{"compound": "triclinic RaSr₃Co₄O₁₂", "space_group": "#1", "method": "r²SCAN+U", "electron effective mass [m0]": 20.00}
{"compound": "orthorhombic Rb₂KAgCl₄", "space_group": "#63", "method": "r²SCAN+rVV10", "electron effective mass [m0]": 0.54}
{"compound": "tetragonal MgSeO₄", "space_group": "#82", "method": "r2SCAN", "electron effective mass [m0]": 0.68}
{"compound": "rhombohedral K₂ZrW₃O₁₂", "space_group": "#166", "method": "r2SCAN", "electron effective mass [m0]": 1.60}
{"compound": "Ba(C2H2O4)(C2O4)·2H2O", "space_group": "C2/c", "method": "r²SCAN+rVV10", "electron effective mass [m0]": 12.00}
{"compound": "monoclinic Ca₂TiNbO₆", "space_group": "#11", "method": "r²SCAN+U", "electron effective mass [m0]": 1.00}
{"compound": "tetragonal SrMg₃GeN₄", "space_group": "#88", "method": "r2SCAN", "electron effective mass [m0]": 0.27}
{"compound": "PtI2Cl2", "space_group": "Cmmm", "method": "r²SCAN+rVV10", "electron effective mass [m0]": 0.45}